Computed values

Formula  Space group  Case  Method  Result
Mg3Cd2O5(010) surface  Immm  6.7 Å thick  PBEsol  conduction band minimum below the vacuum level 3.46 eV
BaSnF4  P4/nmm  sheet, 2 layers  PET-MAD-S 1.6+D3(BJ) (machine-learned potential)  cleavage energy Ecl 0.31 J/m²